At the HSE06 hybrid DFT level, the (10-10) surface of Zr2Ge (space group P-62m) (6.4 Å film) shows a density of electronic states g(E) within roughly 0.2 eV on either side of the Fermi level of 1.076 states/eV per atom.

At the DFT-LDA level, CsRbMn2Br6 (space group P-6m2) (remark: not the ground state) shows a conduction-band effective mass of 1.42 m₀.

At the MGGAC level, a two-dimensional (2D) nanosheet of SrGe2As2 (space group R-3m) (2 layers thick) shows an electron affinity (EA) of 3.77 eV.

At the r2SCAN meta-GGA level, an oxygen-for-nitrogen substitution (next to 3 Mg, 2 Ta and 1 Ti) in Mg4Ta3TiN8 (space group R-3m) (site fraction 1/16) shows a ΔE_sub of -1.99 eV.

At the SOGGA level, a thin (10-10)-oriented layer of YAgSn (≈8 Å thick, Ag → Zn substitution at the outermost Ag sites) shows a vacuum work function of 4.52 eV.

According to r2SCAN meta-GGA, the neutral lithium interstitial in CuIn5Se8 (space group C2) (28-atom cell, chemical potentials of the pure elements) (remark: doubtful: it includes the strain energy of another functional's geometry) has an energy of formation of -0.30 eV.

According to r2SCAN meta-GGA, Y4SiAsS2 (space group P2/m) (remark: doubtful) has a density of electronic states g(E) within roughly 0.4 eV on either side of the Fermi level of 0.214 states/eV per atom.

According to DFT (PBEsol), CaSn2Bi2 (space group R-3m) has a density of electronic states g(E) within roughly 0.2 eV on either side of the Fermi level of 0.097 states/eV per atom.

According to r2SCAN meta-GGA, CrMn3S6 (space group R-3) has a unit-cell edge length a of 6.063 Å and a lattice parameter c of 16.61 Å.

According to MACE-MPA-0 (machine-learned potential), MgIrNiGa (space group F-43m) has a polycrystalline shear modulus in the Voigt-Reuss-Hill approximation of 48.01 GPa, an E_VRH of 130.3 GPa, a C11 of 179.2 GPa, a C12 of 138.8 GPa, a C44 of 84.55 GPa and a Poisson's ratio (Voigt–Reuss–Hill average) of 0.357.

At the PBEsol+U level, an indium-for-silicon substitution in Mg2GeSiN4 (space group Pmn21) (site fraction 1/4) shows a total magnetization of the cell of 0.999 μB and a highest spin magnetic moment among all atomic sites of 0.141 μB.

According to r2SCAN meta-GGA, Y substituting for Ca in Ca2Al2O5 (space group Ima2) (1 in 8) has a total magnetization of the cell of 1 μB.